Computed values

At the r2SCAN meta-GGA level, NiCaGe<sub>3</sub> in No. 107 (temperature: 1600, phases: melt) shows a ρ<sub>liq</sub> (1600 K, AIMD) of 4.72 g/cc, an AIMD mean self-diffusion coefficient of the liquid at 1600 K of 3.9 10⁻⁵ cm²/s and an AIMD DOS at E<sub>F</sub> of the melt at 1600 K of 0.49 per eV and atom.